Simulation summary

| Crystal | Space group | System | Theory | ΔH_f [eV/atom] |
|---|---|---|---|---|
| AgLiSe | #215 | - | r2SCAN | -0.76 |
| LiMn6Ge6 | P6/mmm | - | PBE | -0.16 |
| AlTa2C MAX phase | - | spin polarisation off | r2SCAN | -0.59 |
| MnRbF5 | #71 | - | r2SCAN+U | -2.72 |
| GePH2 | #80 | - | r2SCAN | 0.06 |
| NaBa2CmTe4 | #139 | - | r2SCAN | -1.73 |
| LiGaSi | P63mc | - | r2SCAN | -0.25 |
| YSb(BO3)2 | R-3 | - | PBE | -2.41 |
| AgScSe2 | R-3m | - | r2SCAN+D4 | -1.25 |
| AuPt3Pr5 | #193 | - | r2SCAN | -0.89 |
| Hf6PdSb | Pm-3 | - | r2SCAN | -0.30 |
| GaTi5 | #187 | - | PBE | -0.10 |